Relaxed structures from a DFT study of Si on As's site at the Al core of the 30° Shockley partial in AlAs (F-43m)

They can include metastable forms and reference structures, such as a clean host or a free molecule. Learned potentials proposed many of the starting structures, and made any amorphous part.

The defect in the dipole's cell (Al288As287Si, charge -1), relaxed in r2SCAN:
576
Lattice="21.4726 -19.6914 0.9582 20.3661 19.6914 -0.876 0 0 16.0645" pbc="T T T"
As 12.511 9.42 -0.376
Al 14.846 10.238 -0.253
Al 28.767 10.234 -0.313
As 17.216 6.142 -0.205
As 24.185 6.13 -0.176
Al 26.498 6.944 -0.231
Al 19.541 6.953 -0.173
As 19.512 9.41 -0.186
As 26.463 9.403 -0.234
Al 21.832 10.224 -0.181
As 14.872 12.698 -0.226
Al 17.202 13.513 -0.152
Al 24.146 13.499 -0.175
Al 17.286 3.688 -0.139
Al 24.259 3.671 -0.12
As 21.834 12.683 -0.145
As 17.276 15.972 -0.061
As 24.171 15.959 -0.098
Al 15.238 0.417 0.038
Al 22.07 0.397 0.027
Al 19.604 16.804 -0.039
As 12.992 -0.46 0.126
Al 26.919 -2.871 0.218
Al 13.014 -2.924 0.281
Si 31.699 -3.587 0.356
Al 10.742 -6.309 0.466
Al 31.675 -6.014 0.468
As 10.777 -3.897 0.472
As 8.4 -7.014 0.594
Al 6.101 -2.899 0.713
Al 33.985 -2.836 0.828
As 6.15 -0.426 0.852
Al 3.91 0.446 0.959
As 41.28 -0.423 1.067
Al 38.974 0.406 1.132
As 34.23 -0.377 1.245
As 4.235 2.889 1.208
Al 6.595 3.692 1.273
As 6.653 6.15 1.373
Al 34.542 3.743 1.479
As 34.583 6.197 1.514
As 32.235 3.018 1.636
Al 8.999 6.945 1.554
Al 11.35 10.277 1.614
As 11.44 2.821 1.665
As 13.707 6.14 1.709
Al 29.954 7.005 1.658
As 29.936 9.453 1.677
As 9.597 -0.613 1.758
Al 13.764 3.683 1.784
Al 27.725 3.679 1.826
As 20.706 6.133 1.843
As 27.661 6.143 1.77
Al 23.025 6.946 1.832
Al 16.038 6.959 1.79
As 16.021 9.416 1.767
As 22.992 9.405 1.823
Al 18.348 10.232 1.821
Al 25.306 10.218 1.782
As 25.298 12.675 1.815
As 30.071 -0.427 1.925
As 18.457 2.861 1.891
As 25.42 2.856 1.892
Al 20.777 3.676 1.902
As 18.363 12.691 1.857
Al 20.684 13.51 1.874
Al 23.057 16.804 1.938
As 23.256 -0.423 2.036
Al 25.568 0.396 1.999
As 20.741 15.97 1.961
As 16.304 -0.415 2.101
Al 11.786 0.407 2.054
Al 18.609 0.408 2.053
As 18.758 -16.818 2.211
Al 21.07 -15.988 2.171
As 21.142 -13.527 2.248
Al 21.139 -6.149 2.25
As 21.078 -3.692 2.179
Al 16.437 -2.872 2.21
Al 23.399 -2.878 2.18
Al 16.524 -12.692 2.31
Al 23.464 -12.706 2.256
As 16.529 -10.235 2.334
As 23.49 -10.246 2.283
Al 18.843 -9.422 2.286
Al 25.819 -9.426 2.323
As 18.821 -6.964 2.269
As 25.813 -6.968 2.295
As 14.138 -3.706 2.309
As 28.09 -3.681 2.277
Al 30.446 -2.855 2.254
Al 32.213 0.655 2.291
Al 14.179 -6.167 2.352
Al 28.147 -6.136 2.351
Al 9.563 -3.014 2.398
As 30.497 -10.274 2.466
Al 11.892 -9.453 2.466
As 11.879 -7.003 2.498
As 32.84 -6.953 2.508
Al 7.238 -6.206 2.614
Al 35.172 -6.148 2.73
As 7.254 -3.754 2.67
Al 7.5 0.418 2.738
As 35.246 -3.689 2.812
Al 37.586 -2.89 2.916
As 2.843 -0.422 2.976
Al 0.549 0.419 3.035
As 37.822 -0.431 3.121
Al 35.518 0.376 3.22
As 7.818 2.828 3.266
As 35.666 2.861 3.451
Al 33.43 6.993 3.542
Al 10.188 3.597 3.606
As 10.182 6.078 3.591
As 12.515 9.413 3.644
Al 31.141 3.818 3.675
As 31.1 6.256 3.664
Al 12.513 6.943 3.696
Al 28.778 10.244 3.7
As 14.943 2.857 3.832
As 28.882 2.866 3.828
As 17.211 6.134 3.812
As 24.191 6.134 3.838
Al 19.538 6.949 3.844
Al 26.502 6.957 3.782
As 19.515 9.409 3.83
As 26.469 9.416 3.78
Al 14.846 10.239 3.765
Al 21.835 10.226 3.835
As 14.868 12.702 3.791
Al 24.162 13.51 3.84
As 21.947 2.857 3.919
Al 17.276 3.677 3.881
Al 24.258 3.674 3.892
As 21.846 12.688 3.87
Al 17.199 13.512 3.869
As 24.218 15.975 3.915
As 26.687 -0.421 4.046
Al 22.096 0.4 4.033
Al 28.995 0.384 3.958
As 17.263 15.972 3.965
Al 19.588 16.803 3.982
As 19.794 -0.42 4.053
Al 15.083 0.41 4.076
As 22.222 -16.81 4.173
Al 17.598 -15.994 4.234
Al 24.55 -15.98 4.182
As 17.606 -3.697 4.213
As 24.566 -3.696 4.216
Al 19.914 -2.875 4.179
Al 26.894 -2.872 4.241
As 12.745 -0.427 4.191
As 17.668 -13.528 4.303
As 24.627 -13.52 4.267
Al 19.981 -12.706 4.264
Al 26.96 -12.701 4.329
As 20 -10.244 4.292
As 26.997 -10.238 4.345
Al 22.321 -9.426 4.287
As 15.352 -6.975 4.343
As 22.305 -6.967 4.267
Al 17.661 -6.153 4.279
Al 24.633 -6.152 4.287
Al 12.956 -2.882 4.302
As 13.067 -10.254 4.443
Al 15.373 -9.43 4.354
Al 29.335 -9.412 4.447
As 29.349 -6.939 4.392
As 31.706 -3.585 4.387
Al 10.688 -6.149 4.49
Al 31.687 -6.068 4.478
As 10.644 -3.657 4.502
As 8.393 -6.993 4.609
Al 6.173 -2.897 4.724
Al 34.08 -2.86 4.825
As 6.437 -0.431 4.818
Al 4.094 0.415 4.945
Al 32.283 0.66 4.882
As 41.216 -0.423 5.098
Al 38.916 0.411 5.169
As 4.266 2.873 5.215
As 34.423 -0.446 5.263
Al 6.613 3.682 5.272
As 6.663 6.145 5.377
Al 34.565 3.752 5.481
As 34.591 6.203 5.533
Al 9.005 6.944 5.562
Al 11.349 10.274 5.624
As 11.395 2.791 5.706
As 32.278 2.995 5.655
As 13.696 6.119 5.73
Al 29.948 7.014 5.688
As 29.934 9.46 5.698
Al 13.741 3.656 5.81
Al 27.713 3.688 5.818
As 27.655 6.151 5.785
Al 16.031 6.947 5.806
Al 23.026 6.945 5.846
As 16.019 9.407 5.781
As 22.991 9.402 5.838
Al 18.348 10.225 5.836
Al 25.305 10.214 5.799
As 25.293 12.67 5.836
As 18.463 2.861 5.904
As 25.41 2.859 5.907
Al 20.781 3.675 5.917
As 20.708 6.132 5.857
As 18.367 12.685 5.87
Al 20.688 13.509 5.886
Al 23.064 16.81 5.939
As 30.275 -0.364 5.958
Al 18.622 0.407 6.036
Al 25.53 0.399 6.032
As 20.748 15.97 5.967
As 16.324 -0.422 6.053
As 23.229 -0.425 6.066
As 18.745 -16.816 6.229
Al 21.061 -15.985 6.19
As 21.071 -3.693 6.204
Al 16.437 -2.878 6.209
Al 23.389 -2.879 6.203
As 21.138 -13.523 6.265
Al 16.53 -12.689 6.326
Al 23.46 -12.697 6.273
As 23.492 -10.237 6.298
Al 18.844 -9.421 6.306
Al 25.823 -9.419 6.342
As 18.819 -6.963 6.291
As 25.822 -6.957 6.311
Al 21.137 -6.15 6.27
As 14.139 -3.714 6.286
As 28.123 -3.664 6.281
Al 30.461 -2.799 6.317
Al 11.656 0.393 6.273
As 16.531 -10.232 6.356
Al 11.892 -9.457 6.45
As 11.881 -7.009 6.444
Al 14.183 -6.172 6.351
Al 28.157 -6.127 6.375
As 30.498 -10.273 6.48
As 32.838 -6.944 6.531
Al 7.234 -6.218 6.642
Al 9.536 -3.01 6.635
As 7.231 -3.77 6.724
Al 35.179 -6.155 6.756
As 35.227 -3.694 6.861
Al 37.576 -2.881 6.94
As 2.872 -0.414 6.921
Al 0.571 0.42 7.005
Al 7.367 0.444 6.961
As 37.767 -0.42 7.178
As 9.539 -0.604 7.257
Al 35.46 0.428 7.307
As 7.78 2.863 7.303
As 35.662 2.89 7.476
Al 10.165 3.616 7.636
As 10.173 6.092 7.609
Al 33.423 7.002 7.557
Al 31.121 3.755 7.666
As 31.109 6.21 7.669
Al 12.509 6.948 7.711
As 12.514 9.42 7.657
Al 28.767 10.235 7.72
As 14.967 2.857 7.844
As 28.851 2.884 7.83
As 17.218 6.141 7.827
Al 26.496 6.948 7.801
As 19.514 9.409 7.846
As 26.462 9.405 7.799
Al 14.851 10.233 7.78
As 14.878 12.694 7.807
Al 29.032 0.43 7.911
As 21.943 2.855 7.938
Al 17.287 3.687 7.894
Al 24.256 3.673 7.912
As 24.184 6.131 7.857
Al 19.543 6.952 7.859
Al 21.834 10.223 7.851
As 21.836 12.682 7.887
Al 17.209 13.511 7.881
Al 24.148 13.499 7.856
As 24.173 15.958 7.933
As 26.726 -0.412 8.031
As 17.277 15.97 7.971
Al 19.606 16.805 7.993
As 19.755 -0.417 8.078
Al 15.238 0.416 8.07
Al 22.066 0.398 8.059
As 22.229 -16.81 8.181
Al 24.558 -15.982 8.186
As 17.585 -3.691 8.232
As 24.583 -3.69 8.226
Al 19.897 -2.872 8.197
As 12.993 -0.46 8.159
Al 17.603 -15.991 8.257
As 17.669 -13.526 8.321
As 24.629 -13.522 8.274
Al 19.982 -12.704 8.283
Al 26.965 -12.712 8.34
As 20.004 -10.243 8.309
Al 22.325 -9.424 8.305
As 22.312 -6.965 8.283
Al 17.649 -6.15 8.297
Al 24.638 -6.148 8.305
Al 13.014 -2.924 8.313
Al 26.913 -2.864 8.254
As 26.997 -10.247 8.36
Al 15.361 -9.426 8.371
As 15.336 -6.967 8.363
As 29.343 -6.947 8.414
As 31.691 -3.596 8.403
As 13.046 -10.232 8.46
Al 29.333 -9.421 8.466
Al 10.742 -6.309 8.498
Al 31.676 -6.079 8.507
As 10.777 -3.896 8.504
As 8.4 -7.013 8.626
Al 6.103 -2.899 8.744
Al 34.045 -2.824 8.865
As 6.151 -0.425 8.884
Al 3.911 0.447 8.992
As 41.279 -0.422 9.1
Al 38.974 0.407 9.166
As 4.236 2.89 9.241
As 34.21 -0.378 9.265
Al 6.595 3.692 9.305
As 6.654 6.151 9.406
Al 34.542 3.744 9.512
As 34.582 6.197 9.546
Al 9 6.943 9.587
Al 11.349 10.272 9.643
As 11.44 2.82 9.697
As 32.235 3.018 9.668
As 13.708 6.136 9.739
Al 29.953 7.005 9.69
As 29.936 9.453 9.709
As 9.597 -0.613 9.791
Al 13.764 3.68 9.815
As 27.659 6.145 9.801
Al 16.039 6.956 9.822
As 16.023 9.414 9.8
Al 25.306 10.218 9.816
As 25.298 12.676 9.848
As 30.076 -0.431 9.949
As 18.457 2.861 9.924
As 25.417 2.857 9.924
Al 20.776 3.676 9.936
Al 27.722 3.682 9.858
As 20.706 6.133 9.876
Al 23.024 6.947 9.865
As 22.992 9.405 9.856
Al 18.35 10.229 9.853
As 18.367 12.688 9.889
Al 20.687 13.509 9.906
Al 25.561 0.398 10.034
As 20.746 15.969 9.991
Al 23.061 16.804 9.968
As 16.303 -0.416 10.134
As 23.251 -0.422 10.068
Al 11.786 0.407 10.086
Al 18.608 0.408 10.086
As 18.758 -16.818 10.243
Al 21.071 -15.987 10.204
As 21.075 -3.692 10.211
Al 16.436 -2.872 10.243
Al 23.395 -2.877 10.214
As 21.142 -13.526 10.281
Al 16.523 -12.693 10.342
Al 23.465 -12.705 10.288
As 23.491 -10.245 10.315
Al 18.843 -9.422 10.319
As 18.82 -6.965 10.301
As 25.813 -6.968 10.328
Al 21.139 -6.149 10.282
As 14.137 -3.707 10.341
As 28.098 -3.686 10.303
Al 30.43 -2.835 10.344
Al 32.209 0.664 10.343
As 16.529 -10.236 10.366
Al 25.82 -9.427 10.358
Al 14.179 -6.167 10.384
Al 28.146 -6.143 10.402
Al 9.564 -3.014 10.43
As 30.496 -10.273 10.501
Al 11.892 -9.453 10.499
As 11.878 -7.003 10.53
As 32.839 -6.944 10.549
Al 7.239 -6.206 10.646
As 7.254 -3.754 10.702
Al 35.183 -6.156 10.764
Al 7.5 0.418 10.771
As 35.238 -3.696 10.856
Al 37.59 -2.889 10.947
As 2.843 -0.422 11.008
Al 0.549 0.419 11.068
As 37.815 -0.432 11.152
Al 35.507 0.366 11.26
As 7.818 2.827 11.298
As 35.662 2.853 11.48
Al 10.188 3.597 11.638
As 10.181 6.077 11.623
Al 33.429 6.993 11.575
Al 31.14 3.818 11.709
As 31.099 6.255 11.695
Al 12.513 6.941 11.724
As 12.516 9.41 11.67
Al 28.777 10.244 11.733
As 17.211 6.134 11.846
Al 26.502 6.957 11.814
As 26.469 9.416 11.813
Al 14.846 10.238 11.796
As 14.869 12.7 11.826
As 14.943 2.857 11.864
As 28.882 2.861 11.852
Al 17.276 3.676 11.915
Al 24.257 3.674 11.926
As 24.19 6.134 11.87
Al 19.538 6.949 11.878
As 19.514 9.408 11.863
Al 21.835 10.226 11.868
As 21.846 12.688 11.903
Al 17.2 13.511 11.899
Al 24.162 13.51 11.873
As 24.219 15.975 11.948
Al 28.988 0.38 11.995
As 21.947 2.857 11.952
As 17.269 15.97 11.991
Al 19.592 16.802 12.01
As 19.794 -0.42 12.086
As 26.682 -0.425 12.073
Al 15.083 0.41 12.109
Al 22.095 0.4 12.067
As 22.222 -16.81 12.206
Al 24.55 -15.98 12.214
As 17.605 -3.697 12.246
As 24.569 -3.697 12.241
Al 19.913 -2.875 12.212
As 12.745 -0.427 12.223
Al 17.596 -15.998 12.266
As 17.666 -13.531 12.335
As 24.626 -13.521 12.299
Al 19.979 -12.707 12.296
As 19.999 -10.245 12.324
Al 22.32 -9.427 12.32
As 22.304 -6.968 12.298
Al 17.661 -6.154 12.311
Al 24.632 -6.153 12.324
Al 12.956 -2.882 12.334
Al 26.898 -2.876 12.285
Al 26.96 -12.702 12.363
As 26.997 -10.239 12.379
Al 15.373 -9.43 12.386
As 15.352 -6.975 12.376
As 29.348 -6.941 12.434
As 31.696 -3.581 12.407
As 13.067 -10.254 12.475
Al 29.334 -9.413 12.487
Al 10.687 -6.149 12.523
Al 31.684 -6.066 12.531
As 10.644 -3.657 12.535
As 8.393 -6.993 12.642
Al 6.173 -2.897 12.756
Al 34.073 -2.862 12.88
As 6.437 -0.431 12.85
Al 32.267 0.657 12.935
Al 4.094 0.415 12.978
As 41.213 -0.423 13.128
Al 38.913 0.409 13.203
As 4.266 2.871 13.247
As 34.413 -0.446 13.303
Al 6.612 3.681 13.304
As 6.662 6.142 13.41
Al 34.564 3.75 13.513
As 34.59 6.202 13.564
Al 9.004 6.943 13.595
As 11.395 2.791 13.738
As 32.277 2.997 13.688
Al 29.948 7.014 13.72
As 29.934 9.46 13.729
Al 11.35 10.274 13.651
Al 13.74 3.658 13.842
Al 27.715 3.683 13.849
As 13.694 6.121 13.762
As 27.656 6.147 13.815
Al 16.029 6.949 13.839
As 16.017 9.409 13.814
Al 25.305 10.213 13.832
As 18.463 2.861 13.937
As 25.411 2.856 13.938
As 20.708 6.132 13.89
Al 23.026 6.945 13.879
As 22.991 9.403 13.871
Al 18.345 10.227 13.868
As 18.365 12.686 13.903
As 25.293 12.669 13.869
Al 20.686 13.509 13.918
As 30.257 -0.373 13.975
Al 20.781 3.675 13.95
As 20.747 15.97 13.999
Al 23.063 16.809 13.971
As 16.324 -0.422 14.086
As 23.231 -0.426 14.097
Al 18.623 0.408 14.069
Al 25.534 0.396 14.067
Al 21.06 -15.986 14.221
As 21.074 -3.693 14.234
Al 16.438 -2.877 14.242
Al 23.394 -2.881 14.234
As 18.744 -16.817 14.26
As 21.137 -13.525 14.297
Al 23.459 -12.698 14.305
As 23.49 -10.239 14.33
Al 18.844 -9.421 14.338
As 18.819 -6.964 14.323
As 25.821 -6.959 14.343
Al 21.137 -6.15 14.302
As 14.139 -3.714 14.318
As 28.127 -3.661 14.304
Al 11.655 0.393 14.306
Al 16.529 -12.689 14.358
As 16.531 -10.232 14.388
Al 25.821 -9.419 14.377
Al 14.183 -6.172 14.384
Al 28.156 -6.121 14.423
Al 30.491 -2.81 14.407
As 30.498 -10.277 14.515
Al 11.892 -9.457 14.482
As 11.881 -7.009 14.477
As 32.836 -6.958 14.566
Al 7.233 -6.218 14.675
Al 9.535 -3.01 14.668
Al 35.168 -6.148 14.786
As 7.231 -3.77 14.757
As 35.241 -3.692 14.898
Al 37.576 -2.886 14.965
As 2.871 -0.415 14.953
Al 0.569 0.419 15.036
Al 7.367 0.443 14.993
As 37.766 -0.423 15.209
As 9.539 -0.604 15.289
As 7.779 2.862 15.336
Al 35.46 0.427 15.35
As 35.663 2.892 15.507
As 10.173 6.092 15.642
Al 33.424 7.001 15.589
Al 10.165 3.616 15.668
Al 31.12 3.756 15.701
As 31.109 6.211 15.701
Al 12.508 6.951 15.743
Al 29.041 0.428 15.945
As 14.966 2.859 15.877
As 28.852 2.883 15.861
As 21.945 2.854 15.971
As 19.758 -0.417 16.11
As 26.731 -0.415 16.062
As 22.227 -16.812 16.212
Al 24.556 -15.984 16.218
Al 19.9 -2.873 16.229
Al 17.603 -15.99 16.289
As 24.626 -13.526 16.306
Al 19.982 -12.704 16.315
As 20.004 -10.243 16.341
Al 22.324 -9.424 16.337
As 22.311 -6.965 16.315
Al 17.65 -6.149 16.329
Al 24.638 -6.148 16.337
As 17.588 -3.69 16.264
As 24.584 -3.69 16.257
As 17.669 -13.525 16.354
Al 26.962 -12.716 16.371
As 26.993 -10.254 16.392
Al 15.362 -9.426 16.403
As 15.336 -6.967 16.395
As 29.348 -6.958 16.443
As 13.047 -10.232 16.492
Al 29.325 -9.418 16.497
